Computed values

compound, system, method, "d(Si-Si) of the new bond, product [Å]"
hydrogen-passivated silicon (110) surface, "reaction SiCl4(g) + H* → SiCl3* + HCl(g) (exchange with a surface group; the two bonds swap partners) at a surface Si atom, surface cell area 1.25 nm²", r2SCAN+rVV10, 2.36